Computed values

## dried amorphous SiO2, with strained, exposed Si and 1.4 free OH per nm², surface O atom (bonded to 3 Si; 3.7 Å below the adsorbate-free surface's top heavy atom) beside intact adsorbed TaCl5, coverage 0.69 per nm²
r2SCAN ΔSCF on r2SCAN+rVV10 geometries results
remark: its lab check passed, but had no case like this; one small patch, and a learned potential made the glass; the surface is metastable, as it has a lower form; at best metastable, as a reacted form is lower; a bond of the surface opens
O 1s core-level binding energy (CLBE, from the surface's pre-adsorption vacuum level, aligned to one measured peak): 539.57 eV
O 1s chemical shift referenced to the substrate's own O 1s line: 1.40 eV
initial-state contribution to the substrate-referenced oxygen 1s binding-energy shift: 1.99 eV
relaxation contribution to the O 1s chemical shift with respect to the substrate peak: -0.59 eV